Q: What does PBEsol give for Ca2Cd3Se4Te (space group No. 8) (+2.25% uniaxial deformation along [100]) (remark: without LO-TO splitting)?
A: The highest optical phonon frequency at Γ is 206 cm-1.

Q: What does r2SCAN+D3(BJ) give for ordered CuBS0.5TeSe0.5 (space group No. 5)?
A: The mh* (harmonic average over directions) is 0.306 m₀.

Task: estimate the r2SCAN result for Al2Ir2NiZnZr3 (space group No. 38).
Answer: electronic mean free path ℓ at room temperature 4.677 nm

Task: estimate the PET-MAD-S 1.6 (machine-learned potential) result for Cu2CdSiSeTe3 (space group Cm).
Answer: lowest optical phonon frequency at Γ (imaginary shown as negative) 45.99 cm-1

Task: estimate the Stillinger-Weber (force field) result for ordered Hg0.25Zn0.75Se0.25Te0.75 (space group No. 160) (at 3 GPa).
Answer: lowest optical phonon frequency at Γ (imaginary shown as negative) 35.68 cm-1

Q: What does PBEsol on HSE06 bands + spin-orbit coupling give for ordered ZnS0.5Te0.5 (space group No. 156)?
A: The μn (directional avg., T = 300 K) is 408.6 cm²/Vs, the electron mobility (⊥ c, 300 K) is 378.9 cm²/Vs, the c-axis component of the electron mobility tensor at room temperature is 468.1 cm²/Vs, the electron mobility along the stress direction at room temperature is 468.1 cm²/Vs, the average μe perpendicular to the stress direction at room temperature is 378.9 cm²/Vs and the μh (300 K, directional average) is 133.9 cm²/Vs.

Task: estimate the r2SCAN result for Al4Co (space group No. 139) (shear strain of +1.12% between the [110] and [001] directions).
Answer: mean distance to the closest neighbouring atom 2.569 Å, shortest Al–neighbor distance in the first coordination shell 2.445 Å and distance from Al to its farthest first-shell neighbor 2.977 Å

Q: What does M06-HF give for MgP4 (space group No. 14) (at 7.5 GPa)?
A: The theoretical energy band gap is 4.87 eV.

Task: estimate the revTPSS result for MnRh2Al3 (space group P4/mmm).
Answer: mean density of states in a window of roughly ±0.4 eV centred on EF 0.365 states/eV per atom, DOS spin polarization near EF -5.64 % and largest atomic spin magnetic moment 2.446 Bohr magnetons

Q: What does HSE06+D3 give for ordered GaTe0.5S0.5 (space group No. 186) (at 4 GPa)?
A: The theoretical direct gap Eg,dir is 1.300 eV.

Task: estimate the r2SCAN+D3(BJ) result for FIrS (space group No. 156).
Answer: mean atomic volume 15.3 Å^3/atom

Q: What does HSE12 give for Lu2BiAsO8 (space group C2) (+1.2% biaxial strain in the (001) plane) (remark: doubtful: the cells may differ in a second way, such as a distortion that only some of them made, so their differences needn't come from the stated change)?
A: The theoretical energy band gap is 3.58 eV.